First-principles data

Task: estimate the DFT-PBEsol result for triclinic In₆Ga₆AsP₂Sb₉ (P1).
Answer: formation enthalpy -0.1 eV/atom

Task: estimate the rev-vdW-DF2 result for a 2D form of monoclinic HfTaSn₂S₈ (P2/m) (1 layer) (remark: doubtful: it includes the strain energy of another functional's geometry).
Answer: formation enthalpy -0.9 eV/atom